First-principles data

NV in No. 187, diffusion of interstitial fluorine, on the way F takes a site of N and pushes that atom out, in the fastest direction, nearly isotropic; RPBE + harmonic transition-state theory on rescaled r²SCAN geometries and vibrations (remark: not checked against measurements; a lower path may have been missed; most of the impurity would be trapped at vacancies, so a measured diffusivity would be lower); common logarithm of the diffusion constant in m² s⁻¹ at 100 °C: -53.3; common logarithm of the diffusion constant in m² s⁻¹ at 400 °C: -32.0; common logarithm of the diffusion constant in m² s⁻¹ at 800 °C: -22.1; activation energy for diffusion from the Arrhenius slope at 400 °C: 3.54 eV; common logarithm of the diffusion frequency factor D₀ in m²/s at 400 °C: -5.5
additional Cl atom in a-Ti<sub>37</sub>Al<sub>27</sub>C<sub>36</sub>, mean over cells, no tunneling; PBEsol + harmonic transition-state theory on rescaled r²SCAN geometries and vibrations (remark: not checked against measurements; a site's energy may be too low, if the glass itself settled; a most stable site has a host atom moved to another place, and a lower one may have been missed; mostly host atoms move at a saddle, so the prefactor is poor; the glass itself settled at a site, which makes this unsure; for H in metallic glasses such barriers are mostly above the measured ones; a learned potential made the glass; may be off by several orders of magnitude); decadic logarithm of the 25 °C diffusion constant in m²/s: -49.6; decadic logarithm of the 100 °C diffusion constant in m²/s: -41.0; decadic logarithm of the 400 °C diffusion constant in m²/s: -25.8
additional F atom in a-TaC, mean over cells, no tunneling; r²SCAN + harmonic transition-state theory (remark: not checked against measurements; a site's energy may be too low, if the glass itself settled; a most stable site has a host atom moved to another place, and a lower one may have been missed; an unconverged hop may be higher; leaves out a cell with no converged saddle; for H in metallic glasses such barriers are mostly above the measured ones; a learned potential made the glass; may be off by several orders of magnitude); decadic logarithm of the 25 °C diffusion constant in m²/s: -62.8; decadic logarithm of the 100 °C diffusion constant in m²/s: -51.6; decadic logarithm of the 400 °C diffusion constant in m²/s: -31.7
CoAl in Pm-3m, P migration by the interstitial mechanism; RPBE + harmonic transition-state theory on rescaled r²SCAN geometries and vibrations (remark: not checked against measurements; run without spin, though r2SCAN would give the crystal moments; the small cell strains the interstitial, raising its energy; the small cell strains the saddle, raising its energy; most of the impurity would be trapped at vacancies, so a measured diffusivity would be lower); common logarithm of the diffusion constant in m² s⁻¹ at 100 °C: -10.3; common logarithm of the diffusion constant in m² s⁻¹ at 400 °C: -9.0; common logarithm of the diffusion constant in m² s⁻¹ at 800 °C: -8.4; activation energy for diffusion from the Arrhenius slope at 400 °C: 0.22 eV; common logarithm of the diffusion frequency factor D₀ in m²/s at 400 °C: -7.3
Ti in P63/mmc, N migration by the interstitial mechanism, in the fastest direction, within the (001) plane; RPBE + harmonic transition-state theory on rescaled r²SCAN geometries and vibrations (remark: the same calculation in r2SCAN missed its lab check on diffusivities); common logarithm of the diffusion constant in m² s⁻¹ at 100 °C: -36.5; common logarithm of the diffusion constant in m² s⁻¹ at 400 °C: -22.7; common logarithm of the diffusion constant in m² s⁻¹ at 800 °C: -16.3; activation energy for diffusion from the Arrhenius slope at 400 °C: 2.29 eV; common logarithm of the diffusion frequency factor D₀ in m²/s at 400 °C: -5.6
Si<sub>2</sub>Ta in No. 180, diffusion of interstitial oxygen, in the slowest direction, along [001]; RPBE + harmonic transition-state theory on rescaled r²SCAN geometries and vibrations (remark: not checked against measurements; reaching this path from the most stable site may cost more); common logarithm of the diffusion constant in m² s⁻¹ at 100 °C: -13.8; common logarithm of the diffusion constant in m² s⁻¹ at 400 °C: -10.7; common logarithm of the diffusion constant in m² s⁻¹ at 800 °C: -9.2; activation energy for diffusion from the Arrhenius slope at 400 °C: 0.52 eV; common logarithm of the diffusion frequency factor D₀ in m²/s at 400 °C: -6.8
NV<sub>2</sub> in No. 162, diffusion of interstitial carbon, on the way C takes a site of N and pushes that atom out, in the slowest direction, within the (001) plane; r²SCAN+rVV10 + harmonic transition-state theory on rescaled r²SCAN geometries and vibrations (remark: not checked against measurements; the lowest interstitial has a host atom off its site, which may take a high barrier to reach; in the undisturbed crystal it would dissolve less, bind to vacancies more strongly and perhaps move faster; one saddle of the network is mostly a move of host atoms, with an assumed prefactor); common logarithm of the diffusion constant in m² s⁻¹ at 100 °C: -43.2; common logarithm of the diffusion constant in m² s⁻¹ at 400 °C: -26.9; common logarithm of the diffusion constant in m² s⁻¹ at 800 °C: -19.4; activation energy for diffusion from the Arrhenius slope at 400 °C: 2.69 eV; common logarithm of the diffusion frequency factor D₀ in m²/s at 400 °C: -6.8
Co in P63/mmc, P migration by the interstitial mechanism, ferromagnetic, in the fastest direction, within the (001) plane; RPBE + harmonic transition-state theory (remark: not checked against measurements; most of the impurity would be trapped at vacancies, so a measured diffusivity would be lower); common logarithm of the diffusion constant in m² s⁻¹ at 100 °C: -11.0; common logarithm of the diffusion constant in m² s⁻¹ at 400 °C: -8.9; common logarithm of the diffusion constant in m² s⁻¹ at 800 °C: -7.9; activation energy for diffusion from the Arrhenius slope at 400 °C: 0.36 eV; common logarithm of the diffusion frequency factor D₀ in m²/s at 400 °C: -6.3